- HfZrO4 (Pc), Ta on Hf's site, polar orthorhombic phase, Hf and Zr in alternate (001) planes, charge 0, spin 1/2, about C1 symmetry, nucleus: Zr with 7 O at 2.04 to 2.26 Å, 3.46 Å from the atom with the most spin: hybrid DFT (HSE06) local spin population from Voronoi analysis 0.007 electrons, s contribution to the site's PAW-sphere spin magnetisation 0.002 electrons, Nd↑ − Nd↓ in the atom's PAW sphere 0.006 electrons
- cubic Y2O3 (Ia-3), Al on Y's site next to Al on Y's site, charge 0, on the Y site with 6 O at 2.25 to 2.33 Å and the Y site with 6 O at 2.28 Å, atom: Al with 4 O at 1.82 to 1.89 Å, part of the defect: PBEsol ΔSCF on r²SCAN geometries (remark: such values missed their lab check, which had only other elements) Al 2p XPS chemical shift vs. Al on the Y site (q = 0) -0.33 eV
- gas-phase oxidative addition RhCp(CO) + H2S → RhHCp(SH)(CO): PBE0-D3(BJ)//ωB97X-D3(BJ) (remark: the same calculation in ωB97M-V missed its lab check on activation energies) enthalpy of activation at 298 K (singlet pathway, from separated reactants) -106.2 kJ/mol
- Sn (I41/amd), white-tin-type structure, in tension along [001], other stresses relaxed: RPBE (remark: past the first instability in r2SCAN) true tensile stress at 20% strain 3.29 GPa
- I loss from SiI3OCH3* to give SiI2OCH3* and I* on the Si-terminated (10-12) facet of NbSi2 already carrying 11.7 O adatoms per nm², 1.53 nm² cell: harmonic transition-state theory on rev-vdW-DF2 (remark: this method missed its lab check on clean surfaces' barriers; the surface itself rearranges; the layer rearranges into a lower form than its reference; the layer rearranges into a higher form than its reference, and a lower one may exist; the layer has a lower arrangement that the search missed; may include a further rebuilding of the surface) base-10 logarithm of the per-site reverse rate constant in s⁻¹ at 300 °C and unit coverages -4.8
- 4H-SiC(0001) with a full H monolayer on the surface Si atoms, after 9.2 nm⁻² of the H have been replaced by I, reaction H(surface) + 1/2 I2(g) → I(surface) + 1/2 H2(g), 0.98 nm² cell: r²SCAN+rVV10 (remark: this method missed its lab check on metals; a rebuilt layer, which a real surface needn't reach; on the hexagonally stacked one of this polytype's two terraces) mean energy change of the reaction on going from zero to this coverage 0.15 eV
- reaction MoO2Cl2* + H* -> MoO2Cl* + HCl* on silicon-terminated Mo3Si(110) precovered with 14.8 H/nm², 1.35 nm² cell: harmonic transition-state theory on RPBE//rev-vdW-DF2 (remark: the layer rearranges into a higher form than its reference, and a lower one may exist; an adsorbed state may be short-lived; may be too fast, as any rise to the separated fragments isn't counted) log10(kf/s⁻¹) at 200 °C, per site at unit coverages 6.8, log10(kf/s⁻¹) at 300 °C, per site at unit coverages 8.1, log10(kf/s⁻¹) at 400 °C, per site at unit coverages 9.0
- monoclinic HfO2 (P2_1/c), Sc_{Hf}-Cu_{i} pair, charge +2: DFT (r2SCAN) Bader charge of one Hf atom 3.1 Å from the defect center 2.67 e, Bader charge of one O atom 3.2 Å from the defect center -1.34 e, Bader charge of one Hf atom 3.4 Å from the defect center 2.67 e, Bader charge of one O atom 3.6 Å from the defect center -1.36 e, Bader charge of one Hf atom 3.9 Å from the defect center 2.61 e, Bader charge of one O atom 4.1 Å from the defect center -1.36 e
- hydroxylated α-Al2O3(0001) surface (15.3 bridging OH nm⁻²), reaction O-H* + VO(OiPr)3 → O-VO(OiPr)2* + iPrOH (first ligand exchange), 1.37 nm² cell: rev-vdW-DF2//r²SCAN+rVV10 (remark: not checked against measurements) precursor-state adsorption energy before reaction (negative = bound) -1.33 eV, energy of the separated products relative to the separated reactants -0.49 eV, E(separated products, best site found) − E(separated reactants) -0.63 eV, reaction energy from separated reactants to adsorbed products, before desorption -0.73 eV, desorption energy E_des (gaseous product) 0.24 eV
- tungsten at a Σ7 (321)[-111] symmetrical tilt grain boundary in face-centered cubic rhodium, substituting for Rh, 3.7 solute atoms per nm²: r²SCAN + Landauer transport (remark: this method missed its lab check on pure metals' clean boundaries; the solute hardly binds there; the solute's site lies off the boundary plane; may not be converged) solute-induced increase in specific grain boundary resistance 0.172 fΩ m², specific resistance 0.676 fΩ m², R̄ 61.0 %, Landauer conductance per unit area 0.9025 ×10¹⁵ S/m²
- amorphous oxide with a metal composition of In:Ga:Zn = 1:4:1, O atom (bonded to 1 In and 2 Zn; 3.90 Å from the defect) at an O vacancy holding two H (charge 0; as two H on metals; the missing O was bonded to 2 Ga and 1 Zn; nearest metals Ga at 1.8 Å, Ga at 2.4 Å, Zn at 2.6 Å, Ga at 3.0 Å and Ga at 3.6 Å): LAK on r²SCAN geometries (remark: such values missed their lab check; a learned potential made the glass; includes a lasting rearrangement of the glass) ¹⁷O QCC (C_Q) 3.88 MHz
- the aqueous cleavage of the Si-O bond of Si(CH3)F2-OSiH3 (a cluster model of a low-k organosilicate) by OH⁻, 3 further explicit waters, etchant at 1 mol/L, associative path: ωB97M-V/SMD//B3LYP-D4 (remark: this method missed its lab check; the change with temperature is unreliable) Gibbs free energy barrier at 80 °C (largest rise from the reactants or any preceding minimum) 51.7 kJ/mol, log10 of the Eyring rate constant per bond (s⁻¹) at 80 °C and 1 M etchant 5.2